DFT results

## P63/mmc Mg(0001) on Pm-3m YPt3(111)
r2SCAN+rVV10 results
work of separation: 2.87 J/m²
shortest distance across: 2.54 Å
contact potential: -0.500 eV

## P63mc GaN(10-10) on C2/c ZnSiO3(100)
r2SCAN+rVV10 results
work of separation: 2.18 J/m²
shortest distance across: 1.89 Å
interface dipole: 0.291 eV

## TaSb2 (20-1)/Ag (100)
r2SCAN+rVV10 results
work of separation: 1.57 J/m²
shortest distance across: 2.66 Å
contact potential: 0.587 eV

## LaCrO3 (100)/LaGaO3 (100)
r2SCAN+rVV10 results
work of separation: 3.42 J/m²
shortest distance across: 1.97 Å
interface dipole: -0.284 eV

## Na (111)/SrSn (010)
r2SCAN+rVV10 results
work of separation: 0.516 J/m²
shortest distance across: 3.19 Å
contact potential: 0.521 eV

## P63/mmc Hf(0001) on Pm-3m CoAl(110)
r2SCAN+rVV10 results
work of separation: 4.43 J/m²
shortest distance across: 2.42 Å
contact potential: -0.430 eV

## Li3PO4 (101)/CuAlTe2 (001)
r2SCAN+rVV10 results
work of separation: 0.548 J/m²
shortest distance across: 1.79 Å
interface dipole: -1.02 eV

## TiAl3 (101)/CaSO4 (001)
r2SCAN+rVV10 results
remark: this method failed a lab check: work of separation
work of separation: 0.437 J/m²

## MnTiO3 (0001)/MgTiO3 (0001)
r2SCAN+rVV10 results
work of separation: 2.57 J/m²
shortest distance across: 2.15 Å
interface dipole: -0.0296 eV

## TiAl3 (101)/Zn2SiO4 (11-20)
r2SCAN+rVV10 results
remark: this method failed a lab check: work of separation
work of separation: 2.23 J/m²

## Sn (101)/Cu (111), fit 2
r2SCAN+rVV10 results
work of separation: 2.16 J/m²
shortest distance across: 2.59 Å
contact potential: -0.769 eV

## Si2CN4 (100)/Cu2CdSiTe4 (110)
r2SCAN+rVV10 results
work of separation: 0.445 J/m²
shortest distance across: 1.91 Å
interface dipole: 0.172 eV

## I41/a SrZnF4(101) on Fd-3m Ge(111), fit 3
r2SCAN+rVV10 results
work of separation: 1.10 J/m²
shortest distance across: 1.83 Å
interface dipole: 0.529 eV

## P63/mmc Ta2AlC(0001) on Im-3m W(110)
r2SCAN+rVV10 results
work of separation: 5.91 J/m²
shortest distance across: 2.64 Å
contact potential: 0.0995 eV

## LiH (100)/CaHCl (001), fit 2
r2SCAN+rVV10 results
work of separation: 0.223 J/m²
shortest distance across: 2.87 Å
interface dipole: 0.256 eV

## I4/mcm TiSb2(110) on Fm-3m Cu(100), fit 4
r2SCAN+rVV10 results
work of separation: 2.23 J/m²
shortest distance across: 2.41 Å
contact potential: 0.194 eV

## YBO3 (100)/BaO2 (110)
r2SCAN+rVV10 results
work of separation: 1.24 J/m²
shortest distance across: 2.27 Å
interface dipole: 1.44 eV

## P-4m2 AlInAs2(001) [zincblende (100)] on Fm-3m GeTe(100)
r2SCAN+rVV10 results
work of separation: 0.778 J/m²
shortest distance across: 2.77 Å
interface dipole: -0.330 eV

## Fm-3m GeTe(100) on P-4m2 HgCdTe2(001) [zincblende (100)]
r2SCAN+rVV10 results
work of separation: 0.318 J/m²
shortest distance across: 3.18 Å
interface dipole: -0.0491 eV

## MgS (100)/Ba2SnO4 (001)
r2SCAN+rVV10 results
work of separation: 0.508 J/m²
shortest distance across: 1.97 Å
interface dipole: 1.67 eV

## Co2Si (101)/Lu (10-10), fit 3
r2SCAN+rVV10 results
work of separation: 4.16 J/m²
shortest distance across: 2.54 Å
contact potential: 1.34 eV

## CeO2 (111)/MoSe2 (0001)
r2SCAN+rVV10 results
work of separation: 0.369 J/m²
shortest distance across: 3.08 Å
interface dipole: 0.0269 eV

## Pt2B (10-10)/AgInS2 (103)
r2SCAN+rVV10 results
remark: this method failed a lab check: work of separation
work of separation: 1.51 J/m²

## F-43m CdS(100) on Pa-3 PtAs2(100)
r2SCAN+rVV10 results
work of separation: 0.942 J/m²
shortest distance across: 2.56 Å
interface dipole: -0.813 eV

## P42/mnm MoO2(101) on Cmcm CrB(021)
r2SCAN+rVV10 results
work of separation: 4.15 J/m²
shortest distance across: 1.90 Å

## CoPt (101)/PbPo (111)
r2SCAN+rVV10 results
remark: this method failed a lab check: work of separation
work of separation: 1.23 J/m²

## ferroelectric orthorhombic HfO2 (210)/Nb2O5 (100)
r2SCAN+rVV10 results
work of separation: 1.95 J/m²
shortest distance across: 1.99 Å
interface dipole: -0.529 eV

## Ti2AlN (0001)/Mn5Ge3 (11-20)
r2SCAN+rVV10 results
work of separation: 4.03 J/m²
shortest distance across: 2.44 Å
contact potential: 0.276 eV

## Ni5Ge3 (100)/BaS (100)
r2SCAN+rVV10 results
remark: this method failed a lab check: work of separation
work of separation: 1.66 J/m²

## ZrTe2 (0001)/Zn2SnO4 (101) [spinel (111)]
r2SCAN+rVV10 results
remark: this method failed a lab check: work of separation
work of separation: 0.608 J/m²

## Tb2O2Te (101)/WSe2 (0001), fit 2
r2SCAN+rVV10 results
work of separation: 0.496 J/m²
shortest distance across: 3.10 Å
interface dipole: -0.750 eV

## Ni2Si (100)/YF3 (101)
r2SCAN+rVV10 results
remark: this method failed a lab check: work of separation
work of separation: 0.642 J/m²